Crystal  Space group  Case  Functional  Remark  Result  expt.
rhombohedral polonium(10-10) slab  -  12.4 Å thin film  SG4  -  theoretical E_gap 0.00 eV  bulk Po (β, simple rhombohedral, R-3m): band gap = 0 eV (metallic, no gap)
trigonal Sc6Ag5AuAl6  P3, No. 143  -  PET-OMAD-S (machine-learned potential)  -  average volume per atom 18.2 Å3/atom  -
monoclinic Ag2SnSbTe4  P2/m, No. 10  neutral antisite silver on the antimony sublattice, 32-atom supercell, referenced to the pure elements  HSE06  doubtful: it includes the strain energy of another functional's geometry  energy of formation 0.40 eV  -
rhombohedral Y4Zn3Ga  R-3m, No. 166  -  r2SCAN  -  bulk elastic modulus 67 GPa  -
orthorhombic La4PtNiPd2  Pmm2, No. 25  -  r2SCAN  -  average volume per atom 24.9 Å3/atom  -
Ir4Cu  I4/m  -  r2SCAN  -  average volume per atom 13.8 Å3/atom  -
orthorhombic BaCaTi2O6  Pmm2, No. 25  -  r2SCAN  -  average electron effective mass 0.76 mₑ  -
Ba2AuCu  Fm-3m  (110) surface, 8.2 Å film  PBEsol  -  E_surf 0.52 J/m^2  -